Relaxed structures from a DFT study of these cases:
- a Ge dangling bond (backed by two Si and one Ge) with Sb in place of the Ge near the interface of SiO2 on relaxed Si0.5Ge0.5(001)
- a Ge dangling bond (backed by two Si and one Ge) near the interface of SiO2 on relaxed Si0.5Ge0.5(001)

They can include metastable forms and reference structures, such as a clean host or a free molecule. Learned potentials proposed many of the starting structures, and made any amorphous part.

A periodic cell (Ge46H3O72SbSi89, charge +3, net moment 1 μB), relaxed in r2SCAN:
211
Lattice="11.1006 0 0 0 11.1006 0 0.0499 0.6202 30.3851" pbc="T T T"
O 10.45 5.55 0.123
O 10.951 0.346 0.354
Ge 1.676 7.334 0.442
O 5.371 9.17 0.405
Ge 6.63 1.148 0.504
O 3.525 10.942 0.481
Si 4.692 4.779 0.692
Si 6.632 6.284 0.723
Si 0.958 1.463 0.793
Si 9.912 10.265 0.802
Si 9.54 4.447 0.881
Si 5.859 8.299 1.703
Si 2.71 0.318 1.845
Ge 5.624 2.925 1.91
Si 2.84 5.75 1.86
Ge 0.102 8.554 1.922
Si 8.219 0.175 2.048
Ge 10.977 3.041 2.113
Si 8.21 5.644 2.319
Ge 4.221 7.191 3.204
Ge 4.126 1.602 3.288
Si 1.46 4.391 3.288
Ge 9.73 7.176 3.337
Si 6.982 9.743 3.288
Si 1.512 9.895 3.289
Ge 9.59 1.581 3.443
Si 6.933 4.169 3.524
Ge 5.535 11.186 4.65
Ge 0.036 0.132 4.705
Si 2.789 3.007 4.714
Ge 0.037 5.723 4.724
Ge 5.505 5.702 4.728
Si 2.857 8.537 4.7
Si 8.365 8.53 4.771
Si 8.315 2.929 4.931
Ge 6.932 1.46 6.148
Ge 1.434 1.575 6.085
Si 4.121 4.349 6.127
Si 9.733 4.354 6.141
Ge 1.466 7.134 6.082
Ge 6.993 7.082 6.096
Si 4.16 9.888 6.104
Si 9.727 9.89 6.123
Si 2.795 0.153 7.501
Ge 0.041 2.979 7.524
Ge 5.543 2.964 7.518
Si 2.776 5.711 7.53
Si 8.347 5.697 7.528
Ge 0.042 8.53 7.524
Ge 5.584 8.528 7.501
Si 8.351 11.213 7.542
Ge 4.138 1.557 8.908
Ge 9.712 1.557 8.886
Si 1.431 4.343 8.906
Si 6.988 4.32 8.887
Ge 4.159 7.121 8.877
Ge 9.708 7.109 8.897
Si 1.451 9.896 8.901
Si 6.983 9.873 8.904
Si 2.792 2.99 10.302
Si 8.362 2.967 10.287
Ge 5.565 5.696 10.283
Ge 11.111 5.685 10.314
Si 2.811 8.527 10.301
Si 8.326 8.512 10.29
Ge 0.038 11.26 10.311
Ge 5.585 11.257 10.309
Si 9.694 9.874 11.627
Ge 1.452 1.597 11.709
Ge 7.009 1.588 11.694
Si 9.698 4.315 11.69
Si 4.148 4.352 11.668
Ge 1.461 7.084 11.674
Ge 6.96 7.114 11.681
Si 4.173 9.892 11.673
Si 8.308 5.674 13.046
Ge 11.093 8.501 12.997
Si 8.374 11.231 13.048
Ge 0.035 3.018 13.133
Ge 5.594 3.054 13.065
Si 2.799 5.665 13.114
Ge 5.537 8.519 13.102
Si 2.85 11.277 13.061
Si 1.406 9.891 14.298
Ge 4.254 1.606 14.448
Ge 9.713 1.555 14.45
Ge 9.725 7.015 14.382
Si 7.021 9.864 14.417
Si 6.925 4.445 14.518
Ge 4.093 7.117 14.514
Si 1.463 4.339 14.578
Si 8.421 8.484 15.725
Si 8.305 2.998 15.756
Si 2.622 8.532 15.783
Ge 0.106 11.25 15.791
Ge 5.701 11.255 15.827
Si 2.835 2.905 15.931
Ge 0.044 5.769 15.961
Ge 5.527 5.838 16.014
Si 10.193 9.441 16.937
Ge 3.742 10.287 16.892
Si 2.026 0.892 17.02
Si 0.805 7.779 17.131
Si 7.085 1.592 17.164
Si 7.019 7.341 17.225
Si 4.148 4.349 17.325
Sb 9.964 3.944 17.463
O 8.255 0.918 18.137
O 6.405 8.548 18.203
Si 5.516 2.779 18.442
O 3.115 5.12 18.405
O 7.748 6.416 18.39
H 3.945 9.935 18.358
O 9.756 9.857 18.475
O 1.885 0.788 18.68
O 0.937 7.742 18.793
O 4.331 1.777 18.975
Si 8.912 11.018 19.215
Si 2.853 1.681 19.63
O 0.695 5.326 19.613
O 2.039 3.068 19.652
O 6.423 3.289 19.702
Si 2.168 4.654 19.655
Si 6.569 9.117 19.688
Si 8.231 6.504 19.911
O 7.651 10.255 19.944
Si 0.267 6.853 19.964
O 9.738 6.994 20.009
O 9.864 0.681 20.284
O 5.147 9.532 20.284
O 7.952 5.17 20.727
O 7.185 7.75 20.677
Si 6.587 4.289 20.943
O 5.366 5.347 20.893
O 3.156 1.158 21.114
O 2.784 5.045 21.092
O 3.798 7.427 21.092
O 0.773 7.273 21.428
Si 4.302 8.889 21.521
Si 4.029 5.905 21.598
Si 10.438 11.424 21.77
O 3.09 9.803 21.995
O 9.982 9.895 21.998
O 0.933 11.435 22.023
O 6.687 3.45 22.289
Si 2.526 11.315 22.251
Si 6.874 7.847 22.433
O 5.502 8.654 22.617
O 9.743 1.282 22.849
O 6.824 6.37 23.015
Si 0.566 6.968 23.002
O 8.086 8.603 23.067
O 4.139 5.804 23.2
O 11.014 5.517 23.274
Si 9.57 9.137 23.348
O 3.031 0.631 23.72
O 10.648 8.013 23.666
Si 6.471 3.038 23.836
O 1.969 7.119 23.754
O 5.07 2.278 23.987
O 9.701 3.503 24.119
Si 9.219 1.988 24.199
O 7.607 1.979 24.253
Si 3.198 6.331 24.418
Si 10.087 4.997 24.495
Si 7.155 5.899 24.561
O 9.431 10.063 24.628
O 6.548 4.408 24.72
O 8.754 5.897 24.677
Si 3.971 1.412 24.785
O 2.73 5.06 25.271
O 3.98 7.394 25.331
O 9.77 1.301 25.558
O 3.034 2.463 25.56
O 6.544 7.001 25.58
O 10.881 5.042 25.892
Si 10.073 10.844 25.863
O 4.669 11.52 25.866
O 0.577 10.623 25.989
Si 3.129 3.886 26.294
Si 5.216 7.575 26.351
O 5.254 9.129 26.801
O 4.586 4.152 26.938
Si 4.457 10.511 27.124
O 9.402 10.258 27.219
O 2.859 10.265 27.273
Si 1.387 10.889 27.376
O 2.128 3.867 27.535
Si 10.601 5.013 27.473
O 1.331 1.367 27.675
O 5.015 6.664 27.671
O 9.094 5.527 27.8
O 10.785 3.507 28.079
Si 5.157 5.106 28.101
O 0.55 6.048 28.163
Si 1.155 2.839 28.282
O 6.696 4.647 28.274
Si 10.106 9.694 28.56
O 0.571 10.15 28.569
O 4.95 11.135 28.554
O 10.153 8.095 28.737
Si 7.971 5.36 28.944
Si 0.137 7.051 29.363
O 4.394 4.956 29.526
O 7.443 6.762 29.625
H 7.404 2.3 29.663
O 1.573 2.805 29.841
O 9.296 10.315 29.814
O 8.591 4.421 30.135
Si 5.027 11.246 30.18
H 2.759 8.967 30.345

A periodic cell (Ge46H3O72SbSi89, charge +1, net moment 1 μB), relaxed in r2SCAN:
211
Lattice="11.1006 0 0 0 11.1006 0 0.0499 0.6202 30.3851" pbc="T T T"
O 10.415 5.562 0.13
O 10.931 0.348 0.333
O 5.37 9.176 0.414
Ge 6.625 1.159 0.536
Ge 1.672 7.332 0.491
O 3.517 10.942 0.484
Si 4.692 4.786 0.718
Si 6.616 6.295 0.747
Si 0.948 1.451 0.8
Si 9.907 10.263 0.822
Si 9.525 4.451 0.917
Si 5.851 8.299 1.719
Si 2.69 0.32 1.85
Ge 5.615 2.931 1.929
Si 2.845 5.748 1.883
Ge 0.094 8.567 1.941
Si 8.219 0.164 2.055
Ge 10.984 3.038 2.101
Si 8.191 5.644 2.333
Ge 4.228 7.188 3.235
Ge 4.113 1.594 3.303
Si 1.455 4.386 3.311
Si 6.97 9.744 3.309
Si 1.518 9.896 3.318
Ge 9.723 7.175 3.359
Ge 9.594 1.578 3.454
Si 6.926 4.167 3.558
Ge 5.524 11.184 4.649
Ge 0.028 0.133 4.703
Si 2.783 3.002 4.717
Ge 0.03 5.72 4.721
Ge 5.505 5.684 4.743
Si 2.854 8.536 4.706
Si 8.366 8.53 4.771
Si 8.324 2.922 4.926
Ge 1.426 1.573 6.098
Si 4.11 4.344 6.149
Ge 1.458 7.13 6.097
Ge 6.99 7.084 6.109
Si 4.156 9.887 6.122
Si 9.722 9.892 6.136
Ge 6.928 1.462 6.155
Si 9.731 4.352 6.155
Ge 0.037 2.981 7.518
Ge 5.547 2.96 7.506
Si 2.762 5.705 7.521
Si 8.346 5.693 7.517
Ge 0.039 8.532 7.512
Ge 5.583 8.531 7.49
Si 8.343 11.215 7.529
Si 2.787 11.252 7.493
Ge 4.132 1.559 8.905
Ge 9.707 1.556 8.887
Si 1.422 4.342 8.916
Si 6.986 4.32 8.891
Ge 4.152 7.12 8.874
Ge 9.703 7.109 8.897
Si 1.444 9.898 8.905
Si 6.981 9.875 8.907
Si 2.79 2.991 10.286
Si 8.361 2.968 10.271
Ge 5.558 5.695 10.258
Ge 11.102 5.684 10.298
Si 2.809 8.527 10.28
Si 8.325 8.514 10.272
Ge 0.03 11.259 10.295
Ge 5.578 11.257 10.287
Si 9.689 9.873 11.623
Ge 1.448 1.599 11.699
Ge 7.006 1.587 11.682
Si 9.692 4.315 11.685
Si 4.148 4.352 11.659
Ge 1.454 7.086 11.664
Ge 6.956 7.112 11.667
Si 4.168 9.894 11.664
Ge 5.593 3.055 13.043
Si 8.301 5.675 13.028
Ge 11.092 8.503 12.977
Si 8.368 11.23 13.029
Si 2.844 11.276 13.043
Ge 0.035 3.02 13.113
Si 2.795 5.665 13.09
Ge 5.537 8.521 13.077
Si 1.399 9.894 14.289
Ge 4.253 1.609 14.432
Ge 9.709 1.558 14.431
Ge 9.722 7.018 14.367
Si 7.015 9.864 14.404
Si 6.921 4.442 14.502
Ge 4.09 7.119 14.493
Si 1.462 4.341 14.562
Si 8.302 2.995 15.741
Si 8.419 8.488 15.713
Si 2.619 8.532 15.766
Ge 0.101 11.257 15.779
Ge 5.698 11.255 15.812
Si 2.83 2.907 15.917
Ge 0.044 5.771 15.94
Ge 5.522 5.84 15.994
Si 10.194 9.444 16.923
Ge 3.737 10.287 16.877
Si 2.023 0.895 17.007
Si 7.082 1.589 17.147
Si 0.803 7.777 17.114
Si 7.015 7.34 17.203
Si 4.148 4.348 17.309
Sb 9.962 3.947 17.439
O 8.242 0.922 18.148
O 6.403 8.543 18.203
H 3.937 9.939 18.347
Si 5.518 2.781 18.42
O 3.122 5.11 18.415
O 7.742 6.418 18.383
O 9.763 9.862 18.473
O 1.887 0.794 18.676
O 0.935 7.738 18.787
O 4.339 1.783 18.982
Si 8.915 11.018 19.207
Si 2.859 1.678 19.623
O 0.699 5.321 19.625
O 2.044 3.065 19.684
O 6.424 3.287 19.692
Si 2.173 4.65 19.658
Si 6.574 9.116 19.678
Si 8.233 6.498 19.896
O 7.661 10.246 19.949
Si 0.268 6.85 19.954
O 9.738 6.989 20.01
O 9.862 0.679 20.29
O 5.157 9.534 20.289
O 7.951 5.17 20.723
O 7.187 7.744 20.674
Si 6.59 4.282 20.931
O 5.366 5.336 20.9
O 3.165 1.145 21.109
O 2.781 5.054 21.099
O 3.813 7.427 21.105
O 0.766 7.276 21.425
Si 4.318 8.891 21.526
Si 4.032 5.901 21.603
Si 10.446 11.427 21.77
O 3.105 9.799 22.01
O 9.98 9.903 22.011
O 0.943 11.424 22.022
O 6.701 3.444 22.279
Si 2.536 11.312 22.252
Si 6.885 7.838 22.422
O 5.522 8.659 22.62
O 9.772 1.296 22.855
O 6.819 6.364 23.012
Si 0.571 6.972 22.999
O 8.105 8.575 23.063
O 4.144 5.798 23.206
O 11.013 5.526 23.283
Si 9.576 9.136 23.356
O 3.038 0.637 23.721
O 1.98 7.118 23.742
O 10.669 8.027 23.674
Si 6.484 3.034 23.827
O 5.095 2.254 23.973
O 7.632 1.988 24.248
Si 9.244 1.99 24.211
O 9.737 3.503 24.155
Si 3.204 6.335 24.422
Si 10.096 5.01 24.517
Si 7.149 5.897 24.56
O 9.414 10.058 24.636
O 6.547 4.404 24.711
O 8.749 5.893 24.67
Si 3.985 1.414 24.787
O 2.731 5.074 25.284
O 3.985 7.407 25.323
O 3.059 2.487 25.54
O 9.779 1.287 25.565
O 6.539 7.001 25.575
O 10.884 5.09 25.91
Si 10.073 10.827 25.875
O 4.675 11.528 25.875
O 0.576 10.598 25.98
Si 3.139 3.897 26.305
Si 5.216 7.581 26.357
O 5.259 9.137 26.795
O 4.594 4.167 26.944
Si 4.461 10.518 27.141
O 9.406 10.248 27.229
O 2.861 10.266 27.255
Si 1.387 10.887 27.368
O 2.131 3.858 27.533
Si 10.603 5.025 27.499
O 1.328 1.372 27.621
O 5.01 6.67 27.669
O 9.094 5.532 27.814
O 10.784 3.499 28.053
Si 5.164 5.115 28.122
O 0.561 6.035 28.201
Si 1.151 2.828 28.277
O 6.707 4.664 28.266
Si 10.116 9.69 28.58
O 0.576 10.166 28.566
O 4.946 11.136 28.566
O 10.184 8.092 28.721
Si 7.973 5.369 28.971
Si 0.148 7.05 29.401
O 4.4 4.962 29.536
O 7.434 6.767 29.636
H 7.389 2.288 29.676
O 1.569 2.772 29.825
O 9.298 10.301 29.823
O 8.592 4.419 30.145
Si 5.027 11.256 30.208
H 2.749 8.953 30.352

A periodic cell (Ge46H3O72SbSi89, charge +2, net moment 2 μB), relaxed in r2SCAN:
211
Lattice="11.1006 0 0 0 11.1006 0 0.0499 0.6202 30.3851" pbc="T T T"
O 10.433 5.557 0.128
O 10.942 0.347 0.345
O 5.37 9.173 0.409
Ge 6.627 1.153 0.52
Ge 1.674 7.333 0.467
O 3.521 10.942 0.483
Si 4.692 4.782 0.705
Si 6.625 6.29 0.735
Si 0.953 1.458 0.796
Si 9.909 10.264 0.812
Si 9.533 4.449 0.899
Si 5.855 8.299 1.711
Si 2.701 0.32 1.847
Ge 5.62 2.928 1.92
Si 2.843 5.749 1.871
Ge 0.098 8.56 1.932
Si 8.219 0.17 2.052
Ge 10.98 3.04 2.108
Si 8.201 5.644 2.326
Ge 4.224 7.19 3.22
Ge 4.12 1.598 3.296
Si 1.458 4.388 3.299
Ge 9.727 7.175 3.348
Si 6.976 9.744 3.299
Si 1.515 9.896 3.303
Ge 9.592 1.579 3.449
Si 6.929 4.168 3.541
Ge 0.032 0.133 4.705
Si 2.786 3.005 4.717
Ge 0.034 5.721 4.724
Ge 5.505 5.694 4.736
Si 2.856 8.536 4.703
Ge 5.53 11.185 4.65
Si 8.366 8.53 4.772
Si 8.319 2.926 4.93
Ge 1.431 1.574 6.092
Si 4.116 4.346 6.139
Si 9.733 4.353 6.149
Ge 1.463 7.132 6.09
Ge 6.992 7.083 6.103
Si 4.158 9.887 6.114
Si 9.725 9.891 6.13
Ge 6.931 1.461 6.152
Si 2.792 0.152 7.498
Ge 0.039 2.98 7.523
Ge 5.546 2.962 7.513
Si 2.77 5.708 7.527
Si 8.348 5.695 7.523
Ge 0.041 8.531 7.52
Ge 5.584 8.529 7.497
Si 8.348 11.214 7.537
Ge 4.135 1.558 8.908
Ge 9.71 1.556 8.888
Si 1.427 4.343 8.912
Si 6.987 4.321 8.889
Ge 4.156 7.121 8.876
Ge 9.706 7.109 8.898
Si 1.448 9.897 8.905
Si 6.983 9.874 8.906
Si 2.792 2.99 10.295
Si 8.362 2.968 10.28
Ge 5.562 5.696 10.27
Ge 11.107 5.685 10.307
Si 2.811 8.527 10.291
Si 8.326 8.513 10.281
Ge 0.035 11.26 10.304
Ge 5.582 11.257 10.298
Si 9.691 9.873 11.626
Ge 1.45 1.6 11.706
Ge 7.008 1.588 11.689
Si 9.695 4.315 11.688
Si 4.149 4.353 11.664
Ge 1.458 7.086 11.671
Ge 6.959 7.113 11.675
Si 4.171 9.894 11.669
Si 8.305 5.675 13.036
Ge 11.092 8.502 12.987
Si 8.371 11.231 13.038
Ge 0.036 3.02 13.123
Ge 5.593 3.055 13.054
Si 2.798 5.665 13.101
Ge 5.538 8.52 13.089
Si 2.847 11.277 13.051
Si 1.401 9.894 14.293
Ge 4.254 1.608 14.44
Ge 9.709 1.557 14.44
Ge 9.723 7.016 14.375
Si 7.018 9.865 14.41
Si 6.923 4.444 14.51
Ge 4.092 7.119 14.503
Si 1.463 4.342 14.57
Si 8.302 2.996 15.747
Si 8.419 8.487 15.719
Si 2.62 8.533 15.773
Ge 0.102 11.256 15.784
Ge 5.699 11.255 15.819
Si 2.832 2.907 15.924
Ge 0.045 5.771 15.948
Ge 5.524 5.839 16.003
Si 10.193 9.444 16.929
Ge 3.739 10.287 16.883
Si 2.024 0.894 17.012
Si 0.803 7.779 17.121
Si 7.082 1.591 17.155
Si 7.017 7.34 17.213
Si 4.148 4.348 17.317
Sb 9.97 3.939 17.447
O 8.247 0.92 18.142
O 6.404 8.545 18.203
Si 5.517 2.78 18.431
O 3.119 5.115 18.41
O 7.744 6.416 18.386
H 3.939 9.935 18.351
O 9.76 9.86 18.474
O 1.886 0.792 18.677
O 0.935 7.74 18.789
O 4.335 1.78 18.98
Si 8.913 11.018 19.21
Si 2.856 1.68 19.626
O 0.696 5.324 19.618
O 2.042 3.067 19.67
O 6.425 3.287 19.697
Si 2.17 4.653 19.656
Si 6.571 9.117 19.683
Si 8.232 6.5 19.902
O 7.656 10.25 19.947
Si 0.267 6.852 19.958
O 9.737 6.991 20.008
O 9.862 0.68 20.287
O 5.152 9.533 20.287
O 7.951 5.17 20.725
O 7.186 7.747 20.675
Si 6.589 4.284 20.936
O 5.365 5.338 20.895
O 3.159 1.15 21.111
O 2.781 5.052 21.096
O 3.808 7.427 21.101
O 0.769 7.276 21.425
Si 4.311 8.89 21.525
Si 4.031 5.902 21.601
Si 10.441 11.425 21.769
O 3.098 9.8 22.004
O 9.979 9.899 22.004
O 0.937 11.427 22.023
O 6.695 3.446 22.284
Si 2.53 11.312 22.251
Si 6.88 7.841 22.427
O 5.514 8.659 22.619
O 9.759 1.289 22.852
O 6.818 6.366 23.013
Si 0.569 6.971 22.999
O 8.098 8.582 23.066
O 4.142 5.798 23.203
O 11.012 5.523 23.277
Si 9.573 9.136 23.353
O 3.034 0.634 23.721
O 1.976 7.117 23.745
O 10.662 8.023 23.672
Si 6.478 3.035 23.831
O 5.083 2.265 23.98
O 9.721 3.503 24.138
Si 9.232 1.989 24.205
O 7.62 1.984 24.251
Si 3.201 6.332 24.419
Si 10.091 5.005 24.505
Si 7.151 5.898 24.559
O 9.421 10.06 24.632
O 6.547 4.405 24.715
O 8.751 5.895 24.671
Si 3.978 1.412 24.785
O 2.73 5.067 25.278
O 3.982 7.4 25.326
O 9.775 1.294 25.562
O 3.046 2.475 25.55
O 6.541 7.001 25.577
O 10.882 5.069 25.9
Si 10.072 10.835 25.869
O 4.671 11.523 25.87
O 0.576 10.609 25.985
Si 3.134 3.891 26.299
Si 5.216 7.577 26.353
O 5.256 9.133 26.798
O 4.59 4.159 26.941
Si 4.458 10.514 27.132
O 9.403 10.253 27.224
O 2.86 10.265 27.265
Si 1.386 10.888 27.372
O 2.13 3.862 27.534
Si 10.601 5.021 27.485
O 1.329 1.37 27.648
O 5.012 6.667 27.67
O 9.093 5.531 27.806
O 10.784 3.504 28.064
Si 5.16 5.111 28.111
O 0.555 6.042 28.183
Si 1.152 2.834 28.278
O 6.701 4.656 28.271
Si 10.11 9.692 28.57
O 0.573 10.158 28.568
O 4.948 11.135 28.56
O 10.167 8.094 28.73
Si 7.972 5.365 28.957
Si 0.142 7.051 29.382
O 4.397 4.96 29.531
O 7.438 6.765 29.631
H 7.396 2.294 29.67
O 1.568 2.79 29.833
O 9.297 10.308 29.819
O 8.592 4.42 30.139
Si 5.027 11.25 30.193
H 2.754 8.961 30.349

A periodic cell (Ge46H3O72SbSi89, charge +1, net moment 1 μB), relaxed in r2SCAN:
211
Lattice="11.1006 0 0 0 11.1006 0 0.0499 0.6202 30.3851" pbc="T T T"
O 10.44 5.561 0.123
O 10.956 0.375 0.34
O 5.368 9.196 0.408
Ge 6.638 1.167 0.517
Ge 1.678 7.338 0.464
O 3.531 10.973 0.453
Si 4.692 4.792 0.696
Si 6.62 6.308 0.729
Si 0.962 1.491 0.797
Si 9.925 10.289 0.808
Si 9.525 4.464 0.89
Si 5.852 8.315 1.705
Si 2.713 0.337 1.826
Ge 5.626 2.942 1.915
Si 2.845 5.756 1.87
Ge 0.105 8.575 1.925
Si 8.227 0.181 2.05
Ge 10.97 3.054 2.11
Si 8.199 5.661 2.32
Ge 4.226 7.198 3.218
Ge 4.127 1.606 3.289
Si 1.455 4.398 3.299
Ge 9.73 7.188 3.344
Si 6.98 9.753 3.295
Si 1.526 9.91 3.293
Ge 9.592 1.589 3.454
Si 6.934 4.181 3.538
Ge 5.533 11.192 4.648
Ge 0.037 0.139 4.7
Si 2.786 3.008 4.711
Ge 0.034 5.731 4.723
Ge 5.506 5.699 4.733
Si 2.856 8.546 4.699
Si 8.366 8.536 4.77
Si 8.319 2.935 4.931
Ge 1.433 1.577 6.091
Si 4.117 4.349 6.135
Ge 1.464 7.14 6.089
Ge 6.991 7.088 6.103
Si 4.161 9.892 6.113
Si 9.728 9.896 6.128
Ge 6.931 1.468 6.154
Si 9.734 4.359 6.152
Si 2.792 0.153 7.498
Ge 0.039 2.98 7.525
Ge 5.543 2.964 7.515
Si 2.77 5.71 7.524
Si 8.344 5.699 7.526
Ge 0.039 8.534 7.521
Ge 5.581 8.532 7.501
Si 8.348 11.217 7.537
Ge 4.135 1.556 8.91
Ge 9.711 1.554 8.894
Si 1.43 4.343 8.911
Si 6.987 4.319 8.892
Ge 4.155 7.117 8.881
Ge 9.702 7.113 8.901
Si 1.447 9.897 8.906
Si 6.984 9.876 8.908
Si 2.793 2.987 10.299
Si 8.358 2.964 10.287
Ge 5.563 5.692 10.279
Ge 11.101 5.678 10.303
Si 2.804 8.521 10.297
Si 8.324 8.518 10.291
Ge 0.033 11.253 10.314
Ge 5.581 11.255 10.304
Si 9.687 9.873 11.646
Ge 1.448 1.597 11.708
Ge 7.006 1.583 11.7
Si 4.155 4.342 11.672
Si 9.697 4.309 11.694
Ge 1.44 7.078 11.67
Ge 6.964 7.109 11.681
Si 4.172 9.882 11.671
Si 8.313 5.672 13.047
Ge 11.072 8.479 13.01
Si 2.846 11.269 13.047
Ge 0.028 3.005 13.135
Ge 5.604 3.05 13.078
Si 2.78 5.651 13.089
Ge 5.538 8.509 13.098
Si 8.369 11.236 13.065
Si 1.39 9.889 14.281
Ge 4.254 1.587 14.44
Ge 9.702 7.002 14.429
Si 7.026 9.846 14.427
Ge 9.694 1.569 14.481
Si 6.937 4.455 14.531
Ge 4.074 7.094 14.481
Si 1.462 4.329 14.573
Si 2.625 8.53 15.739
Si 8.316 3.033 15.818
Si 8.382 8.463 15.784
Ge 0.077 11.219 15.788
Ge 5.704 11.24 15.823
Si 2.824 2.875 15.915
Ge 0.065 5.75 15.979
Ge 5.51 5.842 15.98
Ge 3.741 10.263 16.884
Si 2.002 0.859 16.995
Si 10.186 9.408 16.969
Si 0.84 7.771 17.111
Si 7.12 1.557 17.161
Si 4.215 4.273 17.271
Si 6.96 7.307 17.284
Sb 10.101 3.85 17.534
O 8.346 0.902 18.067
O 7.652 6.174 18.216
O 6.382 8.445 18.326
H 3.943 9.875 18.34
Si 5.499 2.65 18.43
O 3.269 5.085 18.388
O 9.785 9.833 18.512
O 1.829 0.75 18.652
O 1.068 7.686 18.756
O 4.323 1.584 18.853
Si 8.809 5.482 19.103
Si 8.895 10.993 19.208
Si 2.878 1.569 19.583
O 2.197 3.018 19.63
Si 2.352 4.597 19.641
O 0.878 5.233 19.567
O 9.836 6.648 19.597
O 6.218 3.138 19.798
Si 0.333 6.734 19.844
Si 6.54 9.085 19.811
O 7.572 10.323 19.861
O 9.83 0.673 20.293
O 5.089 9.607 20.339
O 8.107 4.832 20.42
Si 6.672 4.234 20.883
O 5.534 5.381 20.92
O 7.058 7.963 20.876
O 3.144 1.044 21.07
O 2.961 4.992 21.073
O 3.86 7.417 21.109
O 0.658 7.196 21.349
Si 4.169 5.905 21.593
Si 4.295 8.902 21.576
Si 10.389 11.402 21.778
O 3.002 9.736 22.036
O 9.886 9.887 22.001
O 0.889 11.409 22.039
Si 2.487 11.263 22.244
O 6.808 3.478 22.29
Si 6.82 7.951 22.484
O 5.4 8.706 22.771
O 9.72 1.283 22.86
Si 0.52 6.931 22.935
O 6.822 6.441 23.04
O 4.181 5.801 23.206
O 10.989 5.484 23.271
O 7.986 8.683 23.281
Si 9.515 9.122 23.364
O 10.6 7.976 23.597
O 3.025 0.65 23.688
O 1.948 7.083 23.657
Si 6.491 3.057 23.814
O 5.08 2.291 23.934
O 9.682 3.503 24.148
Si 9.205 1.987 24.214
O 7.595 1.98 24.291
Si 3.185 6.34 24.368
Si 10.061 5.003 24.505
Si 7.131 5.924 24.549
O 9.556 10.069 24.637
Si 3.979 1.43 24.741
O 6.535 4.422 24.706
O 8.734 5.899 24.709
O 2.713 5.075 25.239
O 3.924 7.409 25.32
O 3.054 2.485 25.533
O 9.782 1.314 25.573
O 6.502 6.98 25.613
O 4.664 11.542 25.843
O 10.872 5.062 25.895
Si 10.127 10.867 25.875
O 0.631 10.672 26.021
Si 3.127 3.911 26.265
Si 5.17 7.585 26.334
O 5.242 9.144 26.775
O 4.576 4.187 26.926
Si 4.478 10.539 27.111
O 9.445 10.278 27.226
O 2.888 10.296 27.315
Si 1.419 10.921 27.417
O 2.127 3.887 27.51
Si 10.598 5.035 27.476
O 1.36 1.396 27.719
O 4.948 6.7 27.676
O 9.094 5.552 27.811
O 10.788 3.528 28.083
Si 5.135 5.144 28.095
O 0.552 6.063 28.169
Si 1.166 2.878 28.294
O 6.682 4.704 28.261
O 4.998 11.158 28.539
Si 10.131 9.713 28.574
O 0.597 10.169 28.596
O 10.173 8.115 28.743
Si 7.96 5.395 28.946
Si 0.145 7.06 29.376
O 4.389 4.967 29.528
O 7.44 6.797 29.63
H 7.414 2.313 29.673
O 9.309 10.334 29.818
O 1.577 2.863 29.854
O 8.573 4.447 30.134
Si 5.041 11.27 30.172
H 2.763 8.963 30.352
